Q: What does r²SCAN give for Sr6PdAu (space group R-3)?
A: The shear modulus is 9.9 GPa, the Young's modulus is 25.1 GPa, the Poisson ratio is 0.27, the density is 3.84 g/cm³, the hydrostatic bulk modulus is 17.8 GPa and the universal anisotropy index is 0.23.

Task: estimate the r²SCAN result for Bi2InNbO7 (space group Imma).
Answer: shear modulus 70.9 GPa, Young's modulus 185 GPa, Poisson ratio 0.31, density 8.09 g/cm³, hydrostatic bulk modulus 157 GPa and universal anisotropy index 0.23

Task: estimate the r²SCAN result for Mg6AlSn (space group P4/mmm).
Answer: shear modulus 27.9 GPa, Young's modulus 70.0 GPa, Poisson ratio 0.26, density 2.82 g/cm³, hydrostatic bulk modulus 47.7 GPa and universal anisotropy index 0.02

Task: estimate the r2SCAN+rVV10 result for La4Se3S (space group Cmmm).
Answer: shear modulus 36.3 GPa, Young's modulus 94.3 GPa, Poisson ratio 0.30, density 6.25 g/cm³, hydrostatic bulk modulus 77.5 GPa and universal anisotropy index 3.2